Computed values

Formula  Space group  System  Functional  Remark  Result
yttrium scandium indium nitride YSc3In2N6  P2/m, monoclinic  neutral N vacancy (next to 4 In and 2 Sc), simulation box of 24 atoms  r²SCAN  -  avg. 1NN radial relaxation around the defect (+ outward, − inward) 0.003 Å; greatest distance moved by any host atom 0.129 Å
intermetallic Au7In6Sn2  R3, rhombohedral  -  OFR2  -  average DOS within approximately ±0.4 eV of the Fermi level 0.398 states/eV per atom
Sc2Co4MgZn  Amm2  -  GGA-PBEsol  -  ρ 6.527 g cm⁻³; avg. NN distance rNN 2.522 Å; lattice parameter a 4.250 Å; lattice parameter b 5.909 Å; lattice parameter c 8.416 Å; mean Zn–neighbor distance (12 nearest neighbors) 2.688 Å
intermetallic ScAuIn  P-62m, hexagonal  (10-10) surface plane, 17.6-Å-thick slab  r2SCAN+SOC  doubtful: it includes the strain energy of another functional's geometry  γ_surf 1.4 J m⁻²